Compound, Symmetry, System, Functional, Remark, Result, lab value
L10 MnGa, -, at p = 9 GPa, PBE, without LO-TO splitting, highest optical phonon frequency at Γ 290 cm⁻¹, -
strontium hafnium lead oxide Sr3HfPb2O9, Cmmm, -, SevenNet-0 (machine-learned potential), without LO-TO splitting, highest optical phonon frequency at Γ 738 cm⁻¹, -
scandium gallium aluminum oxide ScGa5Al2O12, R3, -, vdW-DF, -, electron band mass 0.32 m₀, -
lead zirconium niobium oxide Pb2ZrNbO6, Fm-3m, +0.8% (001) biaxial strain, PBEsol, -, cell volume per atom 13.8 Å³ per atom, -
HfTi2CN2, I4mm, -, PBE, -, density 8.187 g/cc; mean nearest-neighbour distance 2.122 angstrom; a-axis length 3.095 angstrom; length of lattice vector c 13.31 angstrom; average Ti-site bond length (6 nearest neighbors) 2.193 angstrom, -
t-Te, -, +2% (0001) biaxial strain, PBE, -, electron band mass 0.07 m₀, unstrained Te (P3121): electron mass = 0.08 m_e
In2GaAlO6, P-6m2, at 8 GPa, HSE06@PBE, -, calculated electronic band gap 4.03 eV, -
cadmium cobalt selenide Cd4CoSe5, R3m, at p = 2 GPa, LDA, -, N(E) within ~0.2 eV of E_F 0.422 states/eV per atom; DOS spin polarization near E_F -60.22 %; maximum site-projected spin moment 2.050 μB, -
scandium lutetium aluminum oxide ScLuAl2O6, P2_1/c, -, SevenNet-l3i5 (machine-learned potential), -, lowest zone-center optical phonon frequency (negative if imaginary) -99.52 cm⁻¹, -
ZrSiC2, P3m1, +1.6% (0001) biaxial strain, PBEsol, doubtful, mean electronic dielectric constant ε_∞ 15.06; orientationally averaged refractive index in the long-wavelength limit 3.881, -
BaCdAs2O7, P-1, +3% (001) biaxial strain, CHGNet 0.3.0 (machine-learned potential), -, cell volume per atom 16.1 Å³ per atom, -
iron nickel oxide FeNiO2, P3m1, -3.6% (0001) biaxial strain, SevenNet-0 (machine-learned potential), -, E_strain 18.60 meV atom⁻¹; direction-averaged in-plane stress σ_ip (positive for tension) -7.688 GPa, -
Ti2CTe2, I4/mmm, -, LDA, -, lowest zone-center optical phonon frequency (negative if imaginary) 98.76 cm⁻¹, -
Na2NbNO6, R32, at p = 10 GPa, PBEsol, -, volume strain ε_V -21.08 %, -
LiSbSe2, Cm, -, PET-OMAD-S+D3(BJ) (machine-learned potential), doubtful: the cell is unstable against strain in DFT, polycrystalline shear modulus in the Voigt-Reuss-Hill approximation 16.20 GPa; Young's modulus (Voigt–Reuss–Hill average) 43.87 GPa; polycrystalline Poisson's ratio ν (Hill average) 0.354; longitudinal sound speed in the polycrystalline material 3.618 km s⁻¹; v_t (polycrystal) 1.719 km s⁻¹; elastic Debye temperature θ_D 206.4 K, -
LuTaO4, P-421m, -, MACE-MPA-0+D3(BJ) (machine-learned potential), -, ΔE relative to the Cmmm configuration -40.83 meV atom⁻¹, -